Within r2SCAN meta-GGA, tetragonal Hf₂MnIr(211) (space group P4/mmm, #123) (NM calculation) is found to have a work function φ of 3.6 eV. Within r2SCAN meta-GGA, tetragonal Pt₂As(001) (space group I4/mmm, #139) is found to have a work function φ of 5.1 eV. orthorhombic BiAlO₃ (space group Pcca, #54) was studied in DD-RSH-CAM with spin-orbit coupling, where its calculated bandgap equals 4.2 eV. Within HSEsol, triclinic GdFe₁₅InSi₁₅O₄₈ (space group P1, #1) is found to have an atomic volume of 11 Å3/atom. Within r2SCAN meta-GGA, trigonal Ti₂Ag₃C (space group P3̄m1, #164) is found to have a net magnetic moment μ of 0.0 μ_B/atom. The (11-20) surface of Mg2TiO3 (space group R3m) was studied in r2SCAN meta-GGA, where its surface energy per unit area equals 2.0 J/m². orthorhombic SrCuN (space group Pnma, #62) was studied in DD-r2SCANH with spin-orbit coupling, where its DD-r²SCANH direct–fundamental gap difference E_g,dir − E_g equals 0.00 eV. triclinic Ni₁₁Fe₂O₁₄(1̄14) (space group P1̄, #2) was studied in r2SCAN+U, where its surface energy per unit area equals 1.1 J/m². Within HSE06 hybrid DFT, SnB4O7 (space group Pmn21) is found to have a net magnetic moment μ of 0.0 μ_B/atom. Within r2SCAN meta-GGA, monoclinic Cs₈HfMo₆O₂₄(111̄) (space group C2/m, #12) is found to have a surface energy per unit area of 0.2 J/m². rhombohedral Ba₃P₂Te₆(112̄3) (space group R3̄c, #167) was studied in r2SCAN meta-GGA, where its surface energy per unit area equals 0.2 J/m². cubic LiPt₄Sn₇(211) (space group P4̄3m, #215) was studied in r2SCAN meta-GGA, where its surface energy per unit area equals 0.8 J/m².